First-principles data

Q: What does rVV10 give for Si4SOSe6 (Cm)?
A: The average volume per atom is 26.2 Å3/atom.